Calculated properties

| Crystal | Space group | System | Theory | Remark | Result |
|---|---|---|---|---|---|
| ordered Cs0.5Rb0.5PbF3 | Pm | - | r²SCAN | - | volume 24 Å³ per atom |
| Mo1 N1 Zr1 | P4/nmm | - | PBEsol | without LO-TO splitting | highest zone-center phonon frequency 562 cm⁻¹ |
| Al1 Cu1 S4 Sn1 | I-4 | on the lattice of CuAlSnSe4 | r²SCAN | without LO-TO splitting | highest zone-center phonon frequency 375 cm⁻¹ |
| Au4 Bi1 In2 Sb1 | Fmmm | - | WC | doubtful | density of states within about 0.2 eV of the Fermi level 0.453 states/eV per atom |